First-principles data

trigonal GaAl2P2As in #156 (at p = 1 GPa) was studied in DFT-r2SCAN, where its calculated band gap equals 1.71 eV. monoclinic Sn3Si5GeC3 in #8 was studied in DFT-PBEsol, where its formation energy equals 0.39 eV per atom.